Crystal & System & Theory & Remark & Activation barrier from the separately adsorbed reactants [eV] \\
\hline
reaction step from N(CH3)2* and CH3OH* to HN(CH3)2* and CH3O* on the Mo(110) facet & - & optB88-vdW//rev-vdW-DF2 & the same calculation in rev-vdW-DF2 missed its lab check & 0.41 \\
reaction Co(Me-amd)* + O* → Co(CH3NC(CH3)NCH2)* + OH* on Co(0001) & Me-amd: N,N'-dimethylacetamidinate & RPBE//rev-vdW-DF2 & - & 1.62 \\
surface reaction CH2C(C)O(ads) + O(ads) → CHC(C)O(ads) + OH(ads) on Rh(211) & - & rev-vdW-DF2 & this method missed its lab check & 1.74 \\
surface reaction Ru(C2H5)(ads) + O(ads) → Ru(C2H4)(ads) + OH(ads) on Ru(10-15) & - & rev-vdW-DF2 & this method missed its lab check & 1.31 \\
surface reaction CH3NCH2(ads) + O(ads) → CH3NCH(ads) + OH(ads) on Cu(111) & - & rev-vdW-DF2 & this method missed its lab check; a lower minimum lies just before the saddle & 0.76 \\
the reaction acac* + N2H4* → Hacac* + NH2NH* on Ni(111) & Hacac: acetylacetone (enol), acac: acetylacetonate & RPBE//rev-vdW-DF2 & - & 0.55 \\
surface reaction CHCHCHCHCCHC(ads) + O(ads) → CCHCHCHCCHC(ads) + OH(ads) on Ir(111) & - & RPBE//rev-vdW-DF2 & - & 1.51 \\
surface reaction WHF5(ads) + H(ads) → WF5(ads) + H2(ads) on W(110) & - & rev-vdW-DF2 & this method missed its lab check; only an estimate, as no saddle converged & 0.66 \\
*AlH(CH3)2Cl + *Rh(PF3)2 → *Al(CH3)2Cl + *RhH(PF3)2 on the mixed Al/Rh-terminated RhAl(110) surface & - & optB88-vdW//rev-vdW-DF2 & the same calculation in rev-vdW-DF2 missed its lab check; a bond is so stretched that an adsorbate may be little more than its pieces; the barrier may be far too high, as the path may not begin at the reactant's lowest pose; only an estimate, as no saddle converged & 1.46 \\
Langmuir–Hinshelwood reaction between Al(N(CH3)2)2* and TiBr4* giving Al(N(CH3)2)2Br* and TiBr3* on an Al-terminated γ-TiAl(110) slab & - & optB88-vdW//rev-vdW-DF2 & the same calculation in rev-vdW-DF2 missed its lab check; the program warned about an electronic state; close to its periodic image, so may depend on the cell's size; a lower minimum lies just before the saddle & 0.23 \\
the reaction Co(tmeda)Cl2* + Si* → Co(tmeda)Cl* + SiCl* on Si-terminated CoSi2(111) & tmeda: tetramethylethylenediamine & optB88-vdW//rev-vdW-DF2 & the same calculation in rev-vdW-DF2 missed its lab check; only an estimate, as no saddle converged & 0.23 \\
the reaction MoOCl4* + SiH3* → MoOCl3* + SiH3Cl* on Si-terminated hexagonal MoSi2(10-11) & - & optB88-vdW//rev-vdW-DF2 & the same calculation in rev-vdW-DF2 missed its lab check; close to its periodic image, so may depend on the cell's size; only an estimate, as no saddle converged; further bonds break past the saddle & 1.77 \\